First-principles data

According to GGA-PBEsol, Pd4Mo (#166) (+1.5% (0001) biaxial strain, out-of-plane dimension fixed) has a D(E) averaged from about 0.2 eV below to about 0.2 eV above EF of 1.314 states/eV per atom, a strain energy of 10.51 meV atom⁻¹ and an average in-plane normal stress (+ tensile, − compressive) of 7.192 GPa.